Computed values

According to harmonic transition-state theory on rev-vdW-DF2, the reaction Ru(dmbd)(CO)3* + O* → Ru(CH3C(CH)C(CH2)CH3)(CO)3* + OH* on Ru(0001) (dmbd: 2,3-dimethylbutadiene) (remark: this method missed its lab check on barriers; a ligand is bound by another atom than usual) has a log10(k_f/s⁻¹) at 200 °C, per site at unit coverages of -5.6, a log10(k_f/s⁻¹) at 300 °C, per site at unit coverages of -2.2 and a log10(k_f/s⁻¹) at 400 °C, per site at unit coverages of 0.2.
At the harmonic transition-state theory on rev-vdW-DF2 level, the reaction CH3CH2C(O)CHCHCCHCH* → CH3CH2C(O)CCHCCHCH* + H* on Mo(110) (remark: this method missed its lab check on barriers) shows a log10 k_fwd (s⁻¹) at 200 °C of 10.7, a log10 k_fwd (s⁻¹) at 300 °C of 11.2, a log10 k_fwd (s⁻¹) at 400 °C of 11.5 and a lg(k_rev/s⁻¹) at 300 °C, site-normalised, unit coverages of 5.5.